DFT results

formula & symmetry & case & method & remark & result \\
\hline
Al1 As3 Ga2 In1 P1 & Cm & - & r2SCAN & - & mean P–neighbor distance (4 nearest neighbors) 2.439 Å; mean As–neighbor distance (4 nearest neighbors) 2.495 Å \\
L12 NbRu$_3$ & Pm-3m & -0.8% biaxial strain parallel to (111) & r2SCAN & - & unit-cell edge length a 3.857 Å; mass per unit volume 11.46 g/cc; average nearest-neighbor distance 2.716 Å; shortest Nb nearest-neighbour distance 2.716 Å; longest Nb bond length in the first coordination shell 2.739 Å; ε$_{zz}$ (z normal to the (111) plane) 0.499 % \\
intermetallic RhZn$_2$Ga & P4/mmm & at the lattice parameters of RhCu$_2$Ga & r2SCAN & - & theoretical E$_{gap}$ 0.00 eV \\
C1 N1 Nb2 Zr2 & P2/m & at the lattice parameters of Zr$_2$Mo$_2$CN & PBEsol & - & average nearest-neighbor distance 2.169 Å; avg. NN distance at the Nb site (3 neighbors) 2.153 Å \\
NaHgSbTe4 & I-4 & - & LDA & - & E$_f$ -0.06 eV/atom \\
CuBSSe & Cc & - & SevenNet-l3i5 (machine-learned potential) & - & minimum optical phonon frequency ω$_{min}$ at the Γ point (imaginary modes negative) 81.16 cm-1 \\
Zn4SSe3 & P-43m & - & HSE06 & - & theoretical minimum direct band gap 2.597 eV \\
As2 H3 Li3 & Pm & - & HSE06 & - & theoretical E$_{gap}$ 2.56 eV \\
intermetallic HfTiLi$_2$ & P4mm & at the lattice parameters of HfTiAg$_2$ & TPSS & doubtful: the cell isn't fully relaxed & electronic density of states near the Fermi level (within about 0.2 eV) 0.829 states/eV per atom; average band velocity magnitude at E$_F$ 3.112 10⁵ m/s \\
intermetallic PtPdNi$_4$ & F-43m & at the lattice parameters of MnPdNi$_4$ & PBEsol+SOC & - & electronic density of states near the Fermi level (within about 0.2 eV) 1.699 states/eV per atom; largest atomic spin magnetic moment 0.614 Bohr magnetons; largest orbital moment magnitude on any atom 0.141 Bohr magnetons \\
intermetallic Ir$_2$AgZn$_4$ & Cmmm & - & r2SCAN & - & V/N 15.3 A^3/atom \\
Hf1 Mg1 O5 Si1 & Cc & - & HSE06+BSE & - & binding energy of the first direct exciton 0.857 eV; E$_{opt}$ (first bright exciton) 5.444 eV; index of refraction n at a wavelength of 589 nm accounting for electron-hole attraction 1.889 \\